DFT results

Ag3 S2 Te2 V1 (Cmm2) by PBEsol -> E_form -0.26 eV/atom
ordered Hg0.2Zn0.8Te (R3m), at 2 GPa by AM05 -> theoretical Eg^dir 0.506 eV
In1 Sb2 Sc1 Se2 Te4 (Pm) by r2SCAN+D3(BJ) -> lowest zone-center optical phonon frequency (negative if imaginary) 33.93 cm⁻¹
ordered Zn0.25Hg0.75Se (R3m) by Stillinger-Weber (force field) -> V/N 26.6 Å3/atom
Ru3 Zn1 (P4/mmm) by LDA (remark: doubtful: it includes the strain energy of another functional's geometry) -> E_form 0.07 eV/atom
Ta3B4 (Immm) by HSE06 -> E_form -0.88 eV/atom
dicopper tin trisulfide (Imm2), (001) biaxial strain, ε = -2% by rSCAN -> density of states within about 0.2 eV of the Fermi energy 0.036 states/eV per atom
Hf1 S2 Se2 V1 (P2/m) by rVV10 -> net magnetization 0.18 Bohr magnetons per atom
Lu3 Mg1 O1 (Pm-3m) by HSE06 -> V/N 21.0 Å3/atom
Ag1 Au1 Hf1 Zr1 (P4mm) by PBEsol -> incompressibility 139 GPa
H6 Mg2 Sr1 (P-31m), -2.25% (11-20) biaxial strain, out-of-plane dimension fixed by PBEsol (remark: without LO-TO splitting) -> top zone-centre optical mode 1371 cm⁻¹
Ir2Si3 (P-3m1), on the lattice of Co2Si3 by r²SCAN -> average nearest-neighbor distance ⟨dNN⟩ 2.215 angstrom, average distance from the Ir site to its 11 nearest neighbors 2.433 angstrom